Computed values

compound & system & theory & d$_{min}$(Ru–Si), q = +2 [angstrom] & d$_{min}$(Ru–Si), q = +1 [angstrom] & d$_{min}$(Ru–C), q = -1 [angstrom] & d$_{min}$(Ru–C), q = -2 [angstrom] \\
\hline
4H-SiC & interstitial Ru atom & HSE & 2.16 & 2.14 & 1.99 & 2.09 \\